According to r2SCAN+rVV10, the reaction BH3(g) → BH2* + H* (dissociative adsorption; BH2 goes to the Ge atom and H to the Si atom) at the two atoms of one dimer (bare Ge and bare Si) on 2×1-reconstructed clean Ge(001) (2.56 nm² surface cell) has a zero-point correction to the activation barrier (from the adsorbed state) of -0.05 eV, a zero-point correction to the transition-state energy (relative to the separated reactants) of 0.05 eV and a zero-point correction to the adsorption energy before reaction of 0.10 eV. At the r2SCAN+rVV10 level, the etch step (*Si)2SiCl2 + HCl(g) → (*Si)SiCl3 + *SiH (HCl breaking the Si-Si back bond; once the site has reacted with 1 HCl) on H-terminated Si(100)-(2×1), one H per dimer atom (1.18 nm² surface cell) (remark: other bonds change too) shows a zero-point correction to the activation barrier (from the adsorbed state) of -0.05 eV, a zero-point correction to the transition-state energy (relative to the separated reactants) of -0.02 eV and a zero-point correction to the reaction energy (from the separated reactants to the product) of 0.02 eV. At the r2SCAN+rVV10 level, the etch step (*O)3Si(OH) + HF(g) + HF(g) → (*O)3SiF + HF(g) + H2O(g) (HF replacing OH, with a second HF as the proton's relay) on α-cristobalite SiO2(101) with 4.9 ≡Si-OH per nm² (one OH per surface Si bearing it) (1.63 nm² surface cell) shows a zero-point correction to the activation barrier (from the adsorbed state) of -0.03 eV, a zero-point correction to the transition-state energy (relative to the separated reactants) of 0.15 eV, a zero-point correction to the co-adsorption energy of both molecules before reaction of 0.17 eV and a zero-point correction to the reaction energy (from the separated reactants to the separated products) of 0.01 eV. At the r2SCAN+rVV10 level, the reaction N-H* + N-Si(SiCl3)Cl2* → (N)2Si(SiCl3)Cl* + HCl (later ligand exchange; following N-H* + Si2Cl6 → N-Si(SiCl3)Cl2* + HCl; the grafted Si is bonded to one NH of the surface; SiCl3 = trichlorosilyl) on β-Si3N4(0001) with mixed NH2 (6.0 per nm²) and NH (6.0 per nm²) termination (1.50 nm² surface cell) (remark: the saddle may be that of another motion) shows a zero-point correction to the activation barrier of -0.12 eV. At the r2SCAN+rVV10 level, the reaction Si4H10(g) → Si2H5* + Si2H5* (dissociative adsorption) at two bonded surface atoms (bare Ge and bare Ge) on otherwise H-covered Ge(110) (1.36 nm² cell) shows a zero-point correction to the activation barrier (from the adsorbed state) of -0.03 eV, a zero-point correction to the transition-state energy (relative to the separated reactants) of -0.04 eV, a zero-point correction to the adsorption energy before reaction of -0.01 eV and a zero-point correction to the reaction energy (from the separated reactants to the product) of 0.03 eV. According to r2SCAN+rVV10, the reaction B(CH3)3(g) → B(CH3)2* + CH3* (dissociative adsorption) at two neighbouring atoms of a step's edge (bare Si and bare Si) on otherwise H-covered 4H-SiC(000-1) with bilayer steps (2.62 nm² cell) has a zero-point correction to the activation barrier (from the adsorbed state) of -0.03 eV.